Computed values

With DFT-HSE06, we obtain for BeZnGe2As4 (I-4) (+0.5% uniaxial strain along [110]) a strain averaged over the two transverse directions of -0.102 %.
Calculations on Cd2 Hg4 S1 Te5 (P3m1, #156) (under uniaxial strain of +1% in the [1-100] direction) with DFT-r2SCAN yield a strain averaged over the two transverse directions of -0.368 %.
With r2SCAN+D3(BJ), we obtain for gallium(II) sulfide (GaS) (R-3m, #166) (under uniaxial strain of -0.5% in the [0001] direction) a strain averaged over the two transverse directions of 0.044 %.
With DFT-r2SCAN, we obtain for Hf4 Pd1 Pt1 (P4/mmm, #123) (under uniaxial strain of -2.4% in the [001] direction) a strain averaged over the two transverse directions of 0.823 %.
Calculations on wurtzite indium nitride (P6₃mc, #186) (under uniaxial strain of -1.5% in the [1-100] direction) with DFT-r2SCAN yield a strain averaged over the two transverse directions of 0.479 %.
With DFT-r2SCAN, we obtain for As1 B3 P1 Sb1 (P3m1, #156) (under uniaxial strain of +1.6% in the [0001] direction) a strain averaged over the two transverse directions of -0.162 %.
With DFT-r2SCAN, we obtain for Ca1 P2 Zn2 (P-3m1, #164) (under uniaxial strain of +1.5% in the [11-20] direction) a strain averaged over the two transverse directions of -0.305 %.
Calculations on Ag4 Rh1 (I4/m, #87) (under uniaxial strain of -1.2% in the [001] direction) with DFT-r2SCAN yield a strain averaged over the two transverse directions of 0.517 %.
With DFT-HSE06, we obtain for Bi1 S3 Sc1 (R3c, #161) (under uniaxial strain of -0.8% in the [1-100] direction) a strain averaged over the two transverse directions of 0.278 %.
With DFT-r2SCAN, we obtain for Au2 Pt3 Rh3 Zn4 (I4/mmm, #139) (under uniaxial strain of -1.6% in the [001] direction) a strain averaged over the two transverse directions of 0.755 %.
With DFT-r2SCAN, we obtain for Ge1 Si5 (I-4m2, #119) (under uniaxial strain of -2% in the [110] direction) a strain averaged over the two transverse directions of 0.555 %.
Calculations on Mo2Si3C5 (R3m) (-1.5% uniaxial strain along [0001]) with DFT-r2SCAN yield a strain averaged over the two transverse directions of 0.316 %.
Calculations on K2NiF4-type dicalcium silicate (I4/mmm, #139) (under uniaxial strain of +0.8% in the [110] direction) with DFT-r2SCAN yield a strain averaged over the two transverse directions of -0.141 %.
Calculations on α-Ga2O3 (R-3c) (+1.5% uniaxial strain along [1-100]) with DFT-r2SCAN yield a strain averaged over the two transverse directions of -0.453 %.
Calculations on beta-copper(I) tetraiodomercurate(II) (I-42m, #121) (under uniaxial strain of -3% in the [001] direction) with DFT-HSE06 yield a strain averaged over the two transverse directions of 1.074 %.
Calculations on V2Pt3Zn (P4/mmm) (+0.75% uniaxial strain along [001]) with DFT-r2SCAN yield a strain averaged over the two transverse directions of -0.209 %.
With DFT-r2SCAN, we obtain for wurtzite silicon carbide (under uniaxial strain of -1.6% in the [1-100] direction) a strain averaged over the two transverse directions of 0.217 %.
With DFT-HSE06, we obtain for Cd1 Pb5 S5 Se1 (P3m1, #156) (under uniaxial strain of +1% in the [0001] direction) a strain averaged over the two transverse directions of -0.328 %.
With DFT-r2SCAN, we obtain for Ag1 Al1 Mo2 Ru4 (R-3m, #166) (under uniaxial strain of -1.2% in the [0001] direction) a strain averaged over the two transverse directions of 0.352 %.
With DFT-r2SCAN, we obtain for Ti3In (I4/mmm) (-1% uniaxial strain along [001]) a strain averaged over the two transverse directions of 0.312 %.
With HSE06+D3, we obtain for HfSnS4 (P3m1) (+4.5% uniaxial strain along [1-100]) a strain averaged over the two transverse directions of -0.895 %.
With DFT-r2SCAN, we obtain for tetragonal calcium tungstate (under uniaxial strain of -2% in the [001] direction) a strain averaged over the two transverse directions of 0.468 %.
With DFT-HSE06, we obtain for MgCd4Te5 (R3m) (+0.75% uniaxial strain along [1-100]) a strain averaged over the two transverse directions of -0.244 %.
Calculations on Al1 Mg1 Ni2 (P4/mmm, #123) (under uniaxial strain of +2.25% in the [110] direction) with DFT-r2SCAN yield a strain averaged over the two transverse directions of -0.614 %.